First-principles data

Crystal & Space group & Theory & Formation energy per atom [eV/atom] & experiment \\
\hline
GaIn$_2$Cd$_3$P$_3$Se$_3$ & Cm & HSE06 & -0.54 & - \\
Al$_3$Ta$_2$ & P4/m & PET-MAD-S 1.6 (machine-learned potential) & -0.30 & Al3Ta2 (phase not stated): formation enthalpy = -94.6 kJ/mol, or -0.196 eV/atom (298 K, Knudsen effusion mass spectrometry) \\
KCaScF6 & P-6 & PET-MAD-S 1.6 (machine-learned potential) & -3.97 & - \\
Pb$_2$Ge$_3$ & R-3m & PBEsol & 0.22 & - \\
TeCl & C2/m & r²SCAN+D3(BJ)-ATM & -0.47 & - \\
PdPtCl6 & R-3 & r2SCAN & -0.53 & - \\
SrPbCl4 & P4/mmm & PBEsol & -1.87 & - \\
MgNaAsO$_4$ & I-4 & PBEsol & -1.94 & - \\
W$_2$TaN$_3$ & Cm & PBEsol & -0.63 & - \\
InGa2AlSb2As2 & Amm2 & LDA & -0.19 & - \\
CaSb$_2$TiO$_6$ & R3 & r2SCAN & -2.30 & - \\
Ga$_2$AgSc$_3$ & P4/mmm & HSE06 & -0.53 & - \\
TiLi$_2$K$_2$S$_4$ & C222 & r²SCAN+D3(BJ)+SOC & -1.64 & - \\
Ta2TiV2N5 & P3m1 & HSE06 & -1.28 & - \\
MgMnCo4Au2N2 & I4/mmm & r2SCAN & -0.22 & - \\
zinc-blende BeS & F-43m & PBEsol & -1.11 & formation enthalpy = -55.8 kcal/mol (298 K) \\